Simulation summary

According to rev-vdW-DF2, *N(CH₃)₂ → *CH₃NCH₂ + *H on the Co/Si-terminated CoSi(100) facet (remark: this method missed its lab check) has a forward activation barrier from the adsorbed reactant of 0.79 eV.
According to HSE06 + transition-state theory with a kT/h prefactor, a Si dangling bond (backed by three Si, a centre of the Pb family) near the interface of SiO2 on Si0.75Ge0.25(110) strained to Si (0.7 Å into the Si0.75Ge0.25 from interface 2, total charge +1, reaction: Si-H → bare Si + H in a nearby bond) (remark: one path at one site in one model; may include a change elsewhere in the stack; this method missed its lab check) has a log10 of the ZPE-corrected reverse rate constant in s⁻¹ at 125 °C of 5.2 and a log10 of the ZPE-corrected reverse rate constant in s⁻¹ at 400 °C of 8.6.
At the ωB97X-D3(BJ) level, gaseous SnH2I⁻ (singlet, anion of: dihydridoiodotin) shows a Hirshfeld partial charge on tin of -0.19 e, a Hirshfeld (stockholder) charge of each H atom of -0.18 e and a Hirshfeld partial charge on iodine of -0.45 e.
At the HSE06 ΔSCF on r2SCAN geometries level, an O atom (neighbours Zn at 1.91 Å (which has 4 O), Zn at 1.95 Å (4 O), Zn at 2.00 Å (4 O), Ga at 2.08 Å (5 O)) in gallium zinc oxide (amorphous, 1 Ga per 5 Zn) (non-defective cell, melt-quench realization 1) (remark: not checked against measurements; a learned potential made the glass) shows an EB(O 1s) − ⟨EB(O 1s, defect-free film)⟩ of -0.31 eV.
According to ωB97M-V/SMD//B3LYP-D4, HF-mediated Ge–Sn bond scission in the GeSn model cluster GeH₃-SnH₃ in water (microsolvated by 3 additional H2O, c(etchant) = 1 mol/L, direct path without an adduct) (remark: this method missed its lab check) has a gas-phase electronic energy component of the Gibbs free energy of activation at 25 °C of 121.0 kJ/mol, an implicit solvation contribution to the free energy barrier at 25 °C of -14.2 kJ/mol, a ZPE contribution to ΔG‡ at 25 °C of -7.7 kJ/mol, a finite-temperature enthalpy correction to the Gibbs free energy barrier (without ZPVE) at 25 °C of 2.2 kJ/mol and a −TΔS contribution to ΔG‡ at 25 °C of 42.1 kJ/mol.
According to HSE06-D3(BJ)//r2SCAN+rVV10 with a ωB97M-V cluster correction, the reaction O-H* + MoO2Cl2 → O-MoO2Cl* + HCl (first ligand exchange) on Si(111), with one OH on each top Si atom (in-plane supercell area 1.15 nm²) (remark: r2SCAN+rVV10 missed its lab check on barriers) has an Ea from the adsorbed state of 0.98 eV, a TS energy vs. separated reactants of -0.07 eV, a barrier for the back reaction of the adsorbed products of 0.83 eV and an overall activation energy, largest rise from any state to a later one, with desorption included of 0.98 eV.
According to r2SCAN+rVV10, SiH2(NEt2)2 adsorbed on hydroxylated monoclinic HfO2(-111), with 2.3 terminal OH, 2.3 bridging OH and 2.3 H2O per nm² (coverage 0.57 per nm², intact) has a length of the shortest adsorbate-to-surface H-Hf bond of 2.23 angstrom, a largest change in d(Si–H) from the free to the adsorbed molecule of 0.014 angstrom and a largest change in d(Si–N) from the free to the adsorbed molecule of -0.012 angstrom.
According to B2GP-PLYP-D3(BJ)//ωB97X-D3(BJ), the gas-phase dissociative electron attachment e⁻ + MoCpMe2 → MoCpMe + CH3⁻ (remark: not checked against measurements; a ground state's spin is unsure) has a thermodynamic threshold (T = 0 K) of 2.28 eV.
According to r2SCAN-D4/SMD//B3LYP-D4, the aqueous cleavage of the Si-O bond of Si(OH)F2-OSiH3 (a cluster model of SiO2) by HO2⁻ (keeping its O-O bond) (3 further explicit waters, etchant at 1 mol/L, an alternative to the lowest path found, associative path) (remark: this method missed its lab check) has a Δ‡G at 25 °C (greatest increase from the reactants or any preceding local minimum) of 70.9 kJ/mol.
According to LAK ΔSCF on r2SCAN geometries, the nearest metal to an H on metal at interstitial H (charge -1) in indium zinc oxide (amorphous, 1 In per 5 Zn) (remark: not checked against measurements; a learned potential made the glass; most sites probably have a lower form) has a site-to-site variation (1σ) in the Zn 2p core-level shift across the 8 sites where the atom in question is Zn of 0.33 eV.
At the HSE06 level, an Al_Si-v_O pair in low quartz (silicon(IV) oxide) (charge 0, spin 1/2, about C1 symmetry, nucleus: Si with 3 O at 1.60 to 1.61 Å, with the most spin) (remark: this charge is never the stable one) shows a spin density integrated over the atom's Voronoi cell of 0.557 electrons, a net s-electron spin within the atom's projector augmented-wave sphere of 0.079 electrons, a p contribution to the site's PAW-sphere spin magnetisation of 0.124 electrons and an integrated d spin density inside the atomic PAW sphere of 0.026 electrons.
According to r2SCAN+rVV10, a bilayer of α-In2Se3 (fourfold side down) sliding from AbBcA BcCaB to AbBcA CaAbC stacking (site order: bottom to top, uppercase = anion) (remark: a layer's own planes slip at some shifts, so it may keep its form only by symmetry) has a unit-cell parameter frozen at the single-layer value of 4.028 angstrom.
At the RPBE on rev-vdW-DF2 geometries level, isolated Ga atom on defective free-standing ML 1H-NbS₂ (one V_S, upper S sublayer) (remark: the same calculation in r2SCAN+rVV10 missed its lab check) shows an energy of the transition state for crossing the sheet, with the free atom as zero of 0.87 eV and an energy relative to an adatom on the pristine sheet at the transition state for passing through of 3.72 eV.
At the LDA level, bilayer SnS₂ (antiparallel, midway between AbC AcB and AbC BaC) (stacking written from the bottom layer up, anion sites capitalized, field-effect doping with two symmetric gates, 300 K electronic temperature, no relaxation upon doping) (remark: not checked against measurements) shows an electronic free energy relative to AbC AcB stacking with 3×10¹³ electrons per cm² of 19.21 meV per unit cell.
According to B3LYP-D4/C-PCM with 12 explicit outer waters, [LaF₂(H₂O)₆]⁺ dissolved in water (spin singlet, dodecahedral coordination) has a mean bond length ⟨La–F⟩ of 2.409 angstrom, a mean La–O(H2O) bond length of 2.690 angstrom, a H-bond count with outer waters (solute as donor) of 12 and a number of hydrogen bonds accepted from outer-sphere water molecules of 8.
According to rev-vdW-DF2//r2SCAN+rVV10, the reaction NH2* + BuSH → SBu* + NH3 (BuSH = butanethiol) on AlN(0001), with NH2 on three in four of the top Al atoms and NH3 on the rest (1.00 nm² cell) (remark: not checked against measurements; the polar slab has an unscreened field) has a ΔE, separated reactants → adsorbed products of -0.04 eV, an overall energy change of reaction from isolated reactants to isolated products of 0.22 eV and a gaseous product desorption energy of 0.26 eV.
At the PBEsol on HSE06 geometries level, an O vacancy (charge 0; 2.2 Å into the amorphous SiO2 from the Si/SiO2 interface at the channel's lower face; nearest its centre are Si at 1.3 Å, Si at 1.3 Å and O at 2.1 Å) in a stack of (001) silicon with HfO₂ over an interlayer of SiO₂ (remark: atoms' shifts narrowly missed their lab check; one small model of the interface) shows an initial-state O 1s BE with the defect minus that without it, for one atom 3.1 Å from the defect center of -0.02 eV, an average initial-state Si 2p BE shift due to the defect for 2 atoms 3.3 Å from its center of 0.00 eV, an initial-state Si 2p BE with the defect minus that without it, for one atom 3.4 Å from the defect center of -0.01 eV, an initial-state O 1s BE with the defect minus that without it, for one atom 3.4 Å from the defect center of -0.01 eV, an initial-state O 1s BE with the defect minus that without it, for one atom 3.5 Å from the defect center of 0.00 eV and an initial-state Hf 4f BE with the defect minus that without it, for one atom 3.8 Å from the defect center of -0.06 eV.
According to rev-vdW-DF2, the elementary step CH₃C(CH₃)CH₃* → CH₃C(CH₂)CH₃* + H* on the Ru/Si-terminated (110) surface of RuSi in the CsCl structure type has a C-H bond length in the transition state (breaking bond) of 1.60 angstrom, a magnitude of the imaginary frequency at the transition state in the rigid-slab approximation of 342 cm^-1, a total net Bader charge of the adsorbed species in the TS geometry of 0.09 e and a ZPE correction to the forward barrier of -0.22 eV.
At the RPBE//rev-vdW-DF2 level, W(110) slab with a C₂H₅ adsorbate layer (slab cell with a surface area of 1.14 nm²) (remark: a forced packing, past saturation) shows an average formation energy per adsorbed species at 9.7 per square nanometre, relative to CH₄ and H₂ in the gas phase of 2.76 eV and an average formation energy per adsorbed species at 10.5 per square nanometre, relative to CH₄ and H₂ in the gas phase of 3.07 eV.
At the rev-vdW-DF2 level, HBr adsorbed on TiN(111), with a full layer of O in the places of the next N, and H on one O in three (coverage 1.08 per nm², reacted: split into Br (unbound) and H (on O), 1 Br-H bond opened) (remark: not checked against measurements; an idealized termination; other products may be lower) shows an energy change on reactive adsorption of the gas-phase molecule (negative if exothermic) of -0.64 eV.
At the scalar-relativistic r2SCAN level, an isolated pair of neutral B and Pb atoms (lowest electronic state found) shows a highest occupied molecular orbital energy at a separation of 0.2 Å of -2.31 eV, a highest occupied molecular orbital energy at a separation of 0.25 Å of -2.40 eV, a highest occupied molecular orbital energy at a separation of 0.3 Å of -2.89 eV, a highest occupied molecular orbital energy at a separation of 0.35 Å of -3.67 eV, a highest occupied molecular orbital energy at a separation of 0.4 Å of -4.17 eV and a highest occupied molecular orbital energy at a separation of 0.45 Å of -4.99 eV.
At the B2GP-PLYP-D3(BJ)//ωB97X-D3(BJ) level, the reaction HfHF₃(g) + e⁻ → HfF₃(g) + H⁻(g) (remark: not checked against measurements) shows a thermodynamic threshold (T = 0 K) of 2.81 eV.
According to HSE06 on r2SCAN geometries, a Zn atom (bonded to 5 O; to 4 O without the defect; 3.67 Å from the defect) at an O vacancy (charge 0; the missing O was bonded to 4 In; nearest metals In at 1.5 Å, In at 2.1 Å, In at 2.2 Å, In at 2.6 Å and Zn at 3.7 Å) in amorphous 5:1:6 indium-gallium-zinc oxide (remark: such values missed their lab check; a learned potential made the glass) has a ⁶⁷Zn NMR quadrupolar coupling parameter C_Q of -23.3 MHz.
At the PBEsol + defect scattering theory level, interstitial H in Cu (Fm-3m) shows a dilute-limit defect resistivity per at.% of 1.23 μΩ cm per at.%.